Computed values

Mg3O2(SeO3) [P21/c] by r²SCAN+rVV10 → mean atomic volume 10.5 Å3/atom